Simulation summary

Formula & System & Theory & Remark & Stable charge with the Fermi level at the VBM of monolayer WS2 [e] & Stable charge with the Fermi level at the CBM of monolayer WS2 [e] \\
\hline
S on O's site near the interface of amorphous HfO2 on monolayer WS2 & 6.0 Å into the amorphous HfO2 from interface 1, at a site bonded to 3 Hf & r²SCAN+rVV10 & one site in one model; shallow levels aren't counted & 2 & 0.00 \\